First-principles data

* RuCuAl4 (P4/mmm), +2% biaxial strain parallel to (001): PBEsol volume 16.9 Å³/atom